Simulation summary

Compound; Symmetry; Case; Theory; Remark; Formation energy E_f [eV]
TiNb2Mo4Al; No. 166; neutral antisite aluminum on the molybdenum sublattice (14-fold site), 32-atom cell, μi = μi(pure element); HSE; doubtful: it includes the strain energy of another functional's geometry; -0.8